Computed values

Compound	System	Functional	Distance from Ge to Se (the 4 nearest Se) [Å]	Stretching force constant between Ge and Se (the 4 nearest Se) [eV/Å²]
cubic zinc selenide	germanium-for-zinc substitution, zero net charge	r2SCAN	2.68	3.5